DFT results

crystal & symmetry & system & theory & remark & result \\
\hline
o-HfO2 & No. 29 & Y_Hf, N↑ − N↓ equivalent to 2 μB at q = +1 and 1 μB at q = 0 & r2SCAN meta-GGA & the same atoms are lower as another defect; one charge would lose its carrier to a band & ΔQ (+1/0) 2.50 amu^½ Å; maximum atomic displacement between charge states +1 and 0 0.15 Å \\
aqueous-phase scission of the gallium–nitrogen bond in Ga(OH)2(H2O)-NHGa(OH)2(H2O) (a molecular model for GaN) by the Cl⁻ ion & - & extra explicit waters: 3, etchant: 1 M, path: new group binds to the metal first & r²SCAN-D4/SMD//B3LYP-D4 & this method missed its lab check; includes the metal's uptake of water; the metal may hold too few waters; forms with a further bridge, which can be much lower, were left out & Gibbs free energy of association of the separated reactants into the reactant complex at 25 °C -7.2 kJ mol⁻¹; intermediate free energy referenced to the free reactants (bond not yet broken, entering group other than water bonded to the metal, 25 °C) -18.6 kJ mol⁻¹; Gibbs energy at 25 °C of the second transition state, where the gallium–nitrogen bond breaks, referenced to infinitely separated reactants 34.1 kJ mol⁻¹; Gibbs free energy of the product complex relative to the separated reactants at 25 °C -32.9 kJ mol⁻¹ \\
N on O's site in a stack of orthorhombic Hf0.5Zr0.5O2 between W(001) electrodes with 6.0 more O per nm² & - & outermost electrode layer at interface 1, site coordinated by 1 W + 2 Zr, 7.5×10¹³ cm⁻² & r2SCAN meta-GGA & one site in one model; the defect moves or rebonds away from this site; includes another atom's leaving its site; includes a wider rearrangement of the stack; not checked against measurements & formation energy with the electron reservoir at the electrode Fermi level and N2 and O2 molecules as the atomic reservoirs 2.33 eV \\
gas-phase Hf(SH)⁺ production via e⁻ + Hf(SH)2 → Hf(SH)⁺ + SH + 2e⁻ & - & - & ωB97M-V//ωB97X-D3(BJ) & not checked against measurements; spin-contaminated & E_th (thermochemical, 0 K) 10.76 eV \\
CH2OH(ads) → CH2(ads) + OH(ads) on PtSi(011) with Si termination, axes b < a < c & - & - & harmonic transition-state theory on RPBE//rev-vdW-DF2 & - & 200 °C forward rate constant, log10(k/s⁻¹) 5.1; 300 °C forward rate constant, log10(k/s⁻¹) 6.4; 400 °C forward rate constant, log10(k/s⁻¹) 7.3; log10 k_b (s⁻¹ per site, unit coverages) at 300 °C -2.3 \\
Si40O40N18C10H14 model of amorphous SiOCN with 11 at.% hydrogen & - & reaction Si-N + NH3 → Si-NH2 + H-N of one molecule with one Si-N bond, 3-bond average, typical sites & PBE0-D3(BJ) on r²SCAN+rVV10 geometries & barely checked against measurements; the glass is a bond-switching model; probably about 0.2 eV too low, to judge by coupled cluster on molecules; at some sites the attacked bond doesn't fully break; at some sites a higher saddle may lie on the way; at some sites it includes the molecule's move from another atom, where it may react more easily & barrier height from the molecule's lowest-energy configuration adjacent to the bond 2.62 eV \\
EtSH/Ta(110) (clean surface) & - & molecular adsorption, coverage 0.81 nm⁻² & vdW-DF2 & at best metastable, as a reacted form is lower in r2SCAN+rVV10 & shortest bond length between an S atom of the adsorbate and an Ta atom of the surface 2.61 Å \\
gas-phase dissociative ionization e⁻ + Si(iPr)Cl3 → Si(iPr)Cl2⁺ + Cl + 2 e⁻ & - & - & CCSD(T)//ωB97X-D3(BJ) & not checked against measurements & E_th (thermochemical, 0 K) 11.90 eV \\
solution-phase reaction Si(NH2)3(NHSiH3) + H3PO4 → NH3 + Si(NH2)2(NHSiH3)(OP(O)(OH)2) with water as the solvent & - & un-ionized molecules at 1 M in pure water, without explicit solvation & PBE0-D3(BJ)/SMD//B3LYP-D4 & checked against only a few measurements & reaction free energy at 25 °C -80.9 kJ mol⁻¹ \\
planar-constrained hexagonal h-GaN with 8.33% of the cations replaced by Gd & - & ε_xx = ε_yy = +3% referred to the wurtzite phase's (0001) plane, one SQS realization, Ga44Gd4N48 & DFT-LDA & not checked against measurements & relative energy (wurtzite film = 0) 373.4 meV per formula unit \\
NH2O⁻-induced Si–O bond scission in Si(CH3)3–OSiH3 (low-k OSG cluster model) in aqueous solution & - & 3 additional explicit H₂O, etchant at 1 mol L⁻¹, associative reaction path & ωB97M-V/SMD//B3LYP-D4 & this method missed its lab check; the change with temperature is unreliable & maximum Gibbs energy rise from the reactants or any minimum to a later transition state at 80 °C 64.1 kJ mol⁻¹; log10 of the per-bond transition state theory rate in s⁻¹ at 80 °C in 1 M etchant 3.4 \\
KNa2 & P63/mmc & r2SCAN structure & LAK + Boltzmann transport with a constant relaxation time & the same calculation in r2SCAN missed its lab check on Hall coefficients for a constant mean free path; a lower, magnetic state may exist & initial slope dρ_H/dB of the ordinary Hall resistivity for B ∥ a at 295 K (negative if electron-like) -3.35 ×10⁻¹⁰ m³/C; weak-field ordinary Hall constant at 295 K for a c-axis field (positive if hole-like) -2.22 ×10⁻¹⁰ m³/C; directionally averaged low-field Hall coefficient R_0 at T = 295 K -2.98 ×10⁻¹⁰ m³/C \\
wz-Al0.75Sc0.25N with a cation-site In concentration of 12.5% & - & no applied stress, one quasirandom Al30Sc12In6N48 supercell, single-domain homogeneous reversal by way of the h-BN-type structure & r²SCAN+rVV10 & - & volume per cation site (TS) 22.48 Å^3; transition-state c/a ratio 1.278; theoretical VBM–CBM gap (at the transition state) 2.37 eV \\
gas-phase reaction MoO2F → MoOF + O & - & - & ωB97M(2)//PBE0-D3(BJ) & not checked against measurements & ΔH_r(T = 298 K) 623.8 kJ mol⁻¹ \\
an O vacancy near the interface of HfO2/SiO2 on Si(001) & - & 2.1 Å into the amorphous SiO2 from interface 2, the first interface of SiO2 with HfO2, at a site bonded to 2 Si & HSE06 hybrid DFT & one site in one model; one charge is only metastable; includes a wider rearrangement of the stack; this method missed its lab check; includes rebonding & ΔQ (+2/0) 27.3 amu^½ Å \\
H interstitial near the amorphous Al2O3/amorphous In3GaZn2O8 interface & - & site in a-In3GaZn2O8 at 0.5 Å from interface no. 1, bound to 1 O in the +1 state and to 1 In plus 1 Zn in the -1 state & HSE06 hybrid DFT & one site in one model; its depth differs with its charge; this method missed its lab check & U_eff (q = 0) -3.68 eV \\
a-In–Ga–Zn–O with cation ratio In:Ga:Zn = 1:3:6 & - & O atom (neighbours Ga at 1.90 Å (which has 3 O), Ga at 1.90 Å (4 O), Zn at 2.01 Å (4 O); 2.37 Å from the defect) at an O vacancy (charge 0; the missing O was bonded to 1 Ga and 3 Zn; nearest metals Zn at 2.1 Å, Zn at 2.1 Å, Zn at 2.5 Å, Ga at 2.6 Å and Ga at 3.1 Å) & HSE06 ΔSCF on r²SCAN geometries & not checked against measurements; a learned potential made the glass & O 1s binding energy relative to the average for oxygen in the defect-free film 0.46 eV \\
W(110) (clean surface) & - & reaction Ru(dmbd)(CO)3 → C9H9O3Ru* + H* (by C-H scission; Ru(dmbd)(CO)3 = tricarbonyl(2,3-dimethylbutadiene)ruthenium), cell footprint 1.13 nm² & r²SCAN+rVV10 & this method missed its lab check on barriers & transition-state energy relative to the adsorbed state 0.91 eV; E_TS relative to the separated reactants -4.83 eV \\
wz-AlN with a cation-site Gd concentration of 16.7% & - & ε = +2% (biaxial), (0001) film, Al40Gd8N48 SQS supercell, collective wurtzite-to-wurtzite inversion via the layered-hexagonal geometry & r2SCAN meta-GGA & the same calculation in r2SCAN+rVV10 missed its lab check; real films switch at far lower fields & theoretical intrinsic coercivity from the steepest slope of the polarization-reversal path, forward 27.6 MV/cm; E_c,int from the path's maximum slope, backward direction 27.2 MV/cm \\
reaction Co(Me-amd)2* + H* → Co(Me-amd)* + HMe-amd* on Co/Si-terminated CoSi(100) & - & HMe-amd: N,N'-dimethylacetamidine, Me-amd: N,N'-dimethylacetamidinate & RPBE//rev-vdW-DF2 & this method puts whole depositions too far uphill & ΔE of reaction with adsorbates at infinite separation 0.38 eV \\
ordered PbZr0.5Ti0.5O3 & No. 160 & H_O, site 9b, coordination 1 Ti + 1 Zr, d_avg = 2.05 Å & HSE06 hybrid DFT & the host's gap is unsure; this method missed its lab check & trap level E_t − E_v (+/0) 3.06 eV; trap depth E_c − E_t (+/0) 0.87 eV \\
(B, H) co-doped anatase TiO2 (1 B_Ti + 1 H_i in 8 f.u.) & - & most stable arrangement identified, P1 cell fully relaxed at 0 GPa, ideal anatase axis convention with a ≤ b & r²SCAN+rVV10 & not checked against measurements; includes local shifts around the defects & mean polar off-centring of titanium along the a axis 0.010 Å; mean polar off-centring of titanium along the b axis 0.005 Å; mean polar displacement Δ_Ti along c 0.040 Å \\
Ru(0001) (clean surface) & - & dichlorobis(cyclopentadienyl)hafnium adsorbed on a full inhibitor layer of bis(dimethylamino)dimethylsilane (bound by SiMe2(NMe2)2 → SiC6H17N2* + ½ H2; 1.9 per nm²), less one molecule per cell,, cell footprint 1.57 nm² & r²SCAN+rVV10 & - & closest Cl···Ru contact, Cl of the molecule to Ru of the surface 2.53 Å; vertical position of the precursor's Hf atom relative to the topmost non-hydrogen atom of the unperturbed layer, positive above -0.1 Å; adsorbate net charge from Bader analysis -0.11 e \\
Ba dopant on the Hf site at the 180° (010) domain wall in orthorhombic Pca2_1 Hf0.5Zr0.5O2 & - & Pbca-like wall with tetragonal mode reversed and polar layers in registry, layered cation order along c, q = -2, defect at (0, 0, 0) in the nonpolar parent cell, one defect per 53 Å² of wall, wall motion with O passing through the cation plane & LDA on r²SCAN+rVV10 geometries & not checked against measurements; uncorrected for its images' field, which can attract the wall & ΔE‡ of the domain-wall step through the defect, easier direction 0.577 eV; energy barrier for the domain wall to step through the defect in the harder direction 0.716 eV; overall activation energy for the domain wall to cross the defect, easier direction 0.919 eV; overall migration barrier of the domain wall past the defect in the harder direction 1.065 eV \\